berlinite (AlPO4) in P3221, -4.5% uniaxial strain along [11-20], other dimensions held | PET-OMat-S (machine-learned potential) | energy relative to the unstrained structure: 6.157 meV/atom | uniaxial stress (tension positive): -3.157 GPa
Ta<sub>3</sub>Ti<sub>2</sub>WN<sub>6</sub> in P3, No. 143, (0001) in-plane biaxial strain of +1.2% | GGA-PBE | out-of-plane strain ε<sub>⊥</sub> for the (0001) orientation: -0.483 %
ordered Sn<sub>0.75</sub>Si<sub>0.25</sub>C in P-43m, No. 215 | PET-OMAD-S (machine-learned potential) | empirical Vickers hardness estimate: 13.29 GPa | isotropic aggregate V<sub>P</sub>: 6.505 km s⁻¹ | transverse elastic wave velocity in the polycrystal: 3.749 km s⁻¹ | Debye temperature (elastic): 510.3 K
W<sub>2</sub>Mo<sub>2</sub>S<sub>5</sub>Se<sub>3</sub> in P3m1, No. 156 | rVV10 | softest optical mode frequency at q = 0 (negative if unstable): 16.68 cm-1
In5Sb3As2 in I-4m2, -1.5% biaxial strain in the (001) plane | GGA-PBE | average of the two in-plane principal stresses (tension taken as positive): -0.928 GPa
In8N5Sb3 in Pm | PET-MAD-S 1.6 (machine-learned potential) | volume: 22.8 Å³ per atom
Mo<sub>6</sub>RuNi in Pm-3, No. 200, under uniaxial strain of -4.5% in the [001] direction | PET-OMat-S (machine-learned potential) | volume: 14.6 Å³ per atom
MgZnAl4O8 in F-43m | GGA-PBEsol | electron effective mass: 0.36 m_e